Calculated properties

r²SCANh gives chalcopyrite cadmium silicon diarsenide a V/N of 23.8 Å^3/atom.